Simulation summary

Calculations on cubic VNi₇ [#225] with OFR2 yield a total magnetic moment per atom of 0.2 μB per atom.